r2SCAN+rVV10 run on CaCd2As2 [P-3m1, trigonal] finished: formation energy per atom = -0.74 eV atom⁻¹
r2SCAN+rVV10 run on Sr3GaN3 [P63/m, hexagonal] finished: m*_DOS,e = 0.25 mₑ, electron effective mass in the lightest direction = 0.20 mₑ, largest principal value of the conduction-band effective mass tensor = 0.43 mₑ, energy separation to the next conduction band at the CBM = 1.47 eV, DOS effective mass m_d* for holes = 5.33 mₑ, m_h* along the lightest direction = 0.65 mₑ
DFT-r2SCAN run on Na2CaZrF8 [I-4, tetragonal] finished: mean atomic volume = 13.0 Å3/atom
r2SCAN+rVV10 run on CsC2O2 [C2/m, monoclinic] finished: magnetization M = 0.00 μB per atom
PET-MAD, in a cluster expansion on structures that the potential relaxed and DFT didn't run on Cs3K2ThP3 [C2/m, monoclinic], pair: Cs K (remark: or higher) finished: complete disordering temperature (MLIP-based cluster expansion) = 4000 K
DFT-r2SCAN run on BiThO3(IO3) [Pbca, orthorhombic] finished: ion-clamped dielectric constant = 5.03
r2SCAN+rVV10 run on Ag2GeBr6 [C2/m, monoclinic] finished: calculated E_P at the smallest direct gap = 0.01 eV, calculated optical absorption edge minus bandgap = 0.43 eV
DFT-PBE run on HfIr2 [P63/mmc, hexagonal] finished: magnetization M = 0.00 μB per atom
r2SCAN+rVV10 run on Cs2CdPb4 [Imm2] finished: crystallographic density D_x = 5.98 g/cm3, E_hull (compound itself excluded from the hull) = 83 meV/atom, atomization energy per atom = 2.38 eV atom⁻¹
r2SCAN+rVV10 run on Zn2NCl [Pna21, orthorhombic] finished: mean atomic volume = 16.4 Å3/atom
DFT-PBEsol run on PtCd2 [P4/mmm, tetragonal] finished: lowest principal resistivity ρ_min at 300 K (phonon scattering only) = 5.00 μΩ·cm, ratio of the largest to the smallest principal resistivity = 2.02, phonon-limited electrical resistivity at 77 K from the Ziman formula = 1.31 μΩ·cm, temperature coefficient of the phonon-limited resistivity at 300 K = 0.34 % per K, Drude scattering time τ at 300 K = 17.3 fs, unscreened plasma energy ħω_p calculated with the PBEsol functional = 6.86 eV
r2SCAN, averaged at 300 K run on brannerite-type cadmium metavanadate [C2/m, monoclinic] finished: average hole effective mass = 1.31 mₑ
DD-r2SCANH with spin-orbit coupling run on KCuS [Pnma, orthorhombic] finished: calculated electronic band gap = 4.14 eV
DFT-PBEsol run on RbLi6Te [P4/mmm, tetragonal] finished: magnetization M = 0.00 μB per atom
r2SCAN+D4 run on LuSeBr [Pmmn] finished: closest approach in energy of the top valence band to the next lower band around the VBM = 0.11 eV, m_h* along the lightest direction = 0.34 mₑ, VB1–VB2 splitting at the VBM = 0.17 eV, in-plane m*_e,max/m*_e,min = 3.0, electron effective mass along the lightest in-plane direction = 0.42 mₑ
DFT-r2SCAN run on CsBaF3 [Cmcm, orthorhombic] (remark: without LO-TO splitting) finished: top zone-centre optical mode = 345 1/cm